Computed values

MgCd5S2Te4 in P3m1, P substituting for Te (site 3 of 4), 1 in 12 / DFT-PBEsol (remark: doubtful) / net spin magnetic moment per cell: 0.183 μB / maximum spin magnetic moment on a single atom: 0.035 μB
Ag4Al3, (100) film, about 11 Å thick ({211} on the underlying cubic axes) / N12 (remark: doubtful) / density of electronic states g(E) within roughly 0.2 eV on either side of the Fermi level: 0.373 states/eV per atom
Nb4Pt4S15Br in P3m1 / HSE06+D3(BJ) / density of electronic states g(E) within roughly 0.4 eV on either side of the Fermi level: 0.249 states/eV per atom
hexagonal IrB in P6̄m2, hexagonal, carbon dopant on a boron site (C_{B}), 1-in-18 replacement / DFT-HSE06 / energy of substitution: 2.98 eV
trigonal Al₃CuNiPdY₃ in P3, trigonal, neutral yttrium on the aluminum site (Y_{Al}), 27-atom simulation cell / DFT-PBEsol / density of electronic states g(E) within roughly 0.4 eV on either side of the Fermi level: 0.647 states/eV per atom
orthorhombic MoV₃ in Immm, orthorhombic / MACE-MPA-0 (machine-learned potential) (remark: without LO-TO splitting) / highest phonon wavenumber at q = 0 (without LO–TO splitting): 278 1/cm
monoclinic PtSSe in C2/m, monoclinic, freestanding sheet, N = 3 layers / DFT-r2SCAN / IP: 5.55 eV
rhombohedral Al₂Ga₂In₃P₇ in R3m, rhombohedral, neutral gallium-site vacancy (V_{Ga}) (site 1 of 2), 42-atom simulation cell / DFT-HSE06 / calculated widest gap in the density of states around EF: 0.650 eV / calculated energy separation between the highest filled and lowest empty states: 0.000 eV